DFT-PBEsol predicts that Nb$_5$As$_2$P$_3$ (space group P$\bar{6}$m2) has a volume of 16.2 Å³ per atom.
DFT-r2SCAN gives FeTaTeSe$_2$ (space group Pm) (remark: not the ground state) a density of states within about 0.4 eV of the Fermi level of 0.344 states/eV per atom, a spin polarisation near the Fermi level of -52.99 % and a largest spin moment on one atom of 2.990 μB.
MACE-MPA-0 (machine-learned potential) gives LaRuRh$_2$B (space group P4/mmm) a lowest optical phonon at the zone centre (negative if imaginary) of 90.27 cm⁻¹.
DFT-r2SCAN predicts that MgBe$_3$O$_4$ (space group P6$_3$mc) has a mean lattice thermal conductivity at 300 K of 23.31 W/(m K), a lattice thermal conductivity across the c axis at 300 K of 17.29 W/(m K), a lattice thermal conductivity along the c axis at 300 K of 35.34 W/(m K) and a mean lattice thermal conductivity at 300 K with a single isotope of each element of 23.63 W/(m K).
DFT-r2SCAN predicts that MoCo$_3$ (space group Pmmn) has a magnetic moment of 0.50 μB per atom.
DFT-PBEsol gives TiNbPd$_4$ (space group Cmmm) a density of states within about 0.4 eV of the Fermi level of 0.546 states/eV per atom and a highest zone-centre vibration of the computed cell of 237.6 cm⁻¹.
DFT-r2SCAN gives MgAl$_2$Se$_4$ (space group Fd$\bar{3}$m) a mean electronic relative permittivity of 6.062, a long-wavelength refractive index (mean over directions) of 2.462 and a birefringence (extraordinary less ordinary index) of 0.000.
DFT-r2SCAN predicts that AgCuZnGeTe$_4$ (space group I$\bar{4}$) has a lowest optical phonon at the zone centre (negative if imaginary) of 41.78 cm⁻¹.
PET-MAD-S 1.6 (machine-learned potential) predicts that InGaBP$_3$ (space group Imm2) (remark: without LO-TO splitting) has a highest zone-center phonon of 647 cm⁻¹.
DFT-r2SCAN gives Li$_2$RhSb (space group F$\bar{4}$3m) a formation energy of -0.60 eV per atom.
DFT-PBEsol predicts that Ba$_3$Ta$_2$O$_8$ (space group R$\bar{3}$m) has a volume of 17.1 Å³ per atom.
DFT-r2SCAN predicts that In$_2$PSb (space group Pmn2$_1$) has a volume of 30.2 Å³ per atom.
DFT-PBEsol predicts that LaRhPoO$_6$ (space group P312) has an elastic constant C33 of 143.5 GPa, an elastic constant C44 of 56.07 GPa, a Poisson's ratio (Hill average) of 0.333, a longitudinal speed of sound in a polycrystal of 5.306 km/s, a transverse speed of sound in a polycrystal of 2.656 km/s and an elastic Debye temperature of 365.1 K.
WC predicts that Zr6NiGa2 (space group P-62m) (at 6 GPa) has a density of states within about 0.2 eV of the Fermi level of 1.041 states/eV per atom.
MACE-MPA-0+D3(BJ) (machine-learned potential) gives Zn$_2$HfO$_4$ (space group C2/m) (biaxial ε$_∥$ = -0.5%, (010) plane) a lowest optical phonon at the zone centre (negative if imaginary) of 84.18 cm⁻¹.
DFT-PBEsol gives TlAsF$_6$ (thallium(I) hexafluoroarsenate) (space group R$\bar{3}$) ((11$\bar{2}$0)-plane biaxial strain: +3%, cell clamped out of plane) a calculated smallest direct gap of 5.087 eV.
LDA+SOC gives K$_2$LiIrH$_6$ (space group P$\bar{3}$m1) a formation energy of -0.57 eV per atom.
DFT-HSE06 gives ZrTi$_2$GeO$_8$ (space group Pmmm) a calculated band gap of 2.92 eV.
LDA+SOC predicts that CdI2-type titanium(IV) telluride (+4.5% [1$\bar{1}$00]/[11$\bar{2}$0] shear strain) has a density of states within about 0.2 eV of the Fermi level of 0.533 states/eV per atom and a mean Fermi velocity of 3.770 10⁵ m/s.
rVV10 predicts that CuPS$_4$ (space group P$\bar{1}$) has a volume of 24.1 Å³ per atom.
HISS predicts that HgNi (space group Pm-3m) (-2.25% biaxial strain in the (001) plane, other dimensions held) has a lowest optical phonon at the zone centre (negative if imaginary) of 204.5 cm⁻¹.
DFT-r2SCAN gives BaCuSn (space group P$\bar{6}$m2) (with the lattice vectors of BaAuSn) a mean distance to the nearest neighbour of 3.070 Å and a mean distance from the Cu site to its 3 nearest neighbours of 2.787 Å.
PET-OMAD-S (machine-learned potential) predicts that Mg$_3$ZnO$_4$ (space group P4/nmm) ((001)-plane biaxial strain: -2.25%, cell clamped out of plane) has an energy relative to the unstrained cell of 12.93 meV/atom and a mean in-plane stress, positive in tension of -10.26 GPa.
DFT-HSE06 gives Sr3CaSO3 (space group Pm-3m) a volume of 19.6 Å³ per atom.